Compound & Space group & Case & Theory & Remark & Result \\
\hline
Al$_{2}$PSb & P3m1, trigonal & - & PBE+D4 & - & wavenumber of the lowest-lying optical phonon at the Brillouin zone centre (negative if imaginary) 65.25 cm^-1 \\
CdCuO$_{6}$Sn$_{2}$ & R3, rhombohedral & - & DFT (PBE) & - & wavenumber of the lowest-lying optical phonon at the Brillouin zone centre (negative if imaginary) 102.9 cm^-1 \\
delafossite CuInO2 & R-3m & - & DFT (PBEsol) & - & wavenumber of the lowest-lying optical phonon at the Brillouin zone centre (negative if imaginary) 125.4 cm^-1 \\
HfO$_{6}$SnZn$_{2}$ & R3, rhombohedral & - & MACE-MPA-0 (machine-learned potential) & - & wavenumber of the lowest-lying optical phonon at the Brillouin zone centre (negative if imaginary) 37.41 cm^-1 \\
AgCl$_{2}$Cu & P$\bar{4}$m2, tetragonal & at 1 GPa & GFN1-xTB (tight binding) & doubtful: it relaxed to a cell whose proportions differ from the given one's by over 8% & wavenumber of the lowest-lying optical phonon at the Brillouin zone centre (negative if imaginary) 55.44 cm^-1 \\
Co2NiSi6 & I4/mmm & - & optB88-vdW & - & wavenumber of the lowest-lying optical phonon at the Brillouin zone centre (negative if imaginary) 130.5 cm^-1 \\
L21 Cu$_{2}$InLa & - & -1.5% uniaxial strain along [111] & WC & - & wavenumber of the lowest-lying optical phonon at the Brillouin zone centre (negative if imaginary) 104.1 cm^-1 \\
LiPd$_{3}$ & Pm$\bar{3}$m, cubic & on the lattice of Pd3Sn & revPBE & - & wavenumber of the lowest-lying optical phonon at the Brillouin zone centre (negative if imaginary) 100.7 cm^-1 \\
MoRuSi & F$\bar{4}$3m, cubic & - & MACE-MPA-0 (machine-learned potential) & - & wavenumber of the lowest-lying optical phonon at the Brillouin zone centre (negative if imaginary) 250.9 cm^-1 \\
GeSi$_{2}$ & P$\bar{3}$m1, trigonal & +1% biaxial strain in the (0001) plane & DFT (PBEsol) & - & wavenumber of the lowest-lying optical phonon at the Brillouin zone centre (negative if imaginary) 68.33 cm^-1 \\
IrO$_{4}$Ta & Cmmm, orthorhombic & - & CHGNet 0.3.0 (machine-learned potential) & - & wavenumber of the lowest-lying optical phonon at the Brillouin zone centre (negative if imaginary) 36.80 cm^-1 \\
O$_{4}$TaTi & P$\bar{4}$m2, tetragonal & - & SevenNet-l3i5 (machine-learned potential) & - & wavenumber of the lowest-lying optical phonon at the Brillouin zone centre (negative if imaginary) -81.13 cm^-1 \\
AgCo & Cmmm, orthorhombic & - & EAM (force field) & - & wavenumber of the lowest-lying optical phonon at the Brillouin zone centre (negative if imaginary) -70.49 cm^-1 \\
quaternary Heusler CoCrFeGa & - & - & PET-OMat-S (machine-learned potential) & - & wavenumber of the lowest-lying optical phonon at the Brillouin zone centre (negative if imaginary) 158.2 cm^-1 \\
CdHgSSe & R3m, rhombohedral & +2.4% uniaxial strain along [0001] & DFT (PBEsol) & - & wavenumber of the lowest-lying optical phonon at the Brillouin zone centre (negative if imaginary) 29.14 cm^-1 \\
Cd$_{2}$STe & P3m1, trigonal & +1.5% biaxial strain in the (0001) plane & PET-OMAD-S (machine-learned potential) & - & wavenumber of the lowest-lying optical phonon at the Brillouin zone centre (negative if imaginary) 32.12 cm^-1 \\
Co$_{2}$Fe$_{2}$Ni & R3m, rhombohedral & - & SevenNet-0 (machine-learned potential) & - & wavenumber of the lowest-lying optical phonon at the Brillouin zone centre (negative if imaginary) 62.86 cm^-1 \\
Mg$_{3}$O$_{4}$Zn & Pm$\bar{3}$m, cubic & +1.2% shear strain between [001] and [110] & DFT (PBE) & - & wavenumber of the lowest-lying optical phonon at the Brillouin zone centre (negative if imaginary) 177.4 cm^-1; average high-frequency dielectric constant 3.725 \\
GeSi$_{3}$ & R3m, rhombohedral & +1.5% biaxial strain in the (0001) plane & PET-MAD-S 1.6 (machine-learned potential) & - & wavenumber of the lowest-lying optical phonon at the Brillouin zone centre (negative if imaginary) 99.40 cm^-1 \\
CGeHfSn & P3m1, trigonal & - & PET-OMAD-S (machine-learned potential) & - & wavenumber of the lowest-lying optical phonon at the Brillouin zone centre (negative if imaginary) 59.75 cm^-1 \\
Sn2CGe & P-4m2 & - & DFT (PBE) & - & wavenumber of the lowest-lying optical phonon at the Brillouin zone centre (negative if imaginary) 66.64 cm^-1 \\
Br$_{3}$Li$_{6}$N & Fm$\bar{3}$m, cubic & - & DFT (PBEsol) & - & wavenumber of the lowest-lying optical phonon at the Brillouin zone centre (negative if imaginary) -164.8 cm^-1 \\
Be$_{3}$PbS$_{2}$Se$_{2}$ & R3m, rhombohedral & - & PET-OMat-S (machine-learned potential) & - & wavenumber of the lowest-lying optical phonon at the Brillouin zone centre (negative if imaginary) 23.24 cm^-1 \\
Hg2SeTe & P-4m2 & - & DFT (PBEsol) & - & wavenumber of the lowest-lying optical phonon at the Brillouin zone centre (negative if imaginary) 19.33 cm^-1 \\